Computed values

According to DFT (r2SCAN), OsTcB4 in No. 187 has a magnetic moment of 0.00 μ_B/atom.

At the r²SCAN+U+rVV10 level, Fe2O(AsF6)4 in Pmc21 shows an enthalpy of formation of -2.24 eV per atom.

According to DFT (r2SCAN), Al3Zn5Cu2Ni8Ta2 in No. 166 has a shear modulus of 45 GPa and an elastic modulus (E) of 124 GPa.

At the r²SCAN+D4 level, C16H2O6N16Se18S2 in No. 2 shows an enthalpy of formation of 0.19 eV per atom.

At the r²SCAN+rVV10 level, SF4 in P-421m (no spin) shows a calculated direct band gap of 5.51 eV.

According to DFT (r2SCAN), TaFeAl2 in P1 has an enthalpy of formation of -0.30 eV per atom.

At the DFT (r2SCAN) level, Ti2PtO6 in No. 14 shows a ρ of 6.84 g/cm3, an energy above the lowest-energy combination of other phases of 7 meV per atom and a cohesive energy (E_coh) of 5.98 eV per atom.

At the DFT (r2SCAN) level, Ru3O8 in No. 53 (remark: the magnetic order is undecided) shows a largest site-resolved magnetic moment of 0.60 μB, a magnetization of 0.00 T, a magnitude of the spin polarisation of the Fermi-level density of states of 0.00 % and a FM stabilisation energy against the most favourable competing order of -3 meV per magnetic atom.

According to DFT (r2SCAN), GaCuSrP2 in No. 74 has an enthalpy of formation of -0.68 eV per atom.

According to r²SCAN+rVV10, BiAl3Te3 in C2221 has a shear modulus of 20 GPa and an elastic modulus (E) of 51 GPa.

At the r²SCAN+rVV10 level, the (001) face of AgSbSe in No. 61 shows a specific surface energy of 0.25 J/m^2.

At the DFT (r2SCAN) level, TaInN in No. 26 shows a magnetic moment of 0.00 μ_B/atom.

At the r²SCAN+rVV10 level, SnPbBa in No. 10 shows a cell volume per atom of 36.2 Å³ per atom.

At the DFT (r2SCAN) level, Fe2Ga3 in P-3m1 shows a calculated band-gap energy of 0.00 eV.

At the hybrid DFT (HSE06) level, Mn3BaS4 in No. 13 shows a calculated band-gap energy of 2.67 eV.

At the r²SCAN+U level, perovskite CdVO3 in Pnma shows a spin-spiral stabilization energy relative to the most stable collinear configuration of 0.0 meV per magnetic atom, a spin rotation per unit length along the spiral propagation direction of 0 ° per nm, a deviation from collinearity of the nearest mutually rotated spins in the spin spiral of 0.00 degrees and a fractional lowering of the spin-twist energy by competing exchange of 20 %.